We ran rSCAN on CsCl-type CoSi (Pm3̄m) (remark: doubtful: it includes the strain energy of another functional's geometry) and found that its relative total energy (P213 phase taken as zero) is 160.3 meV/atom.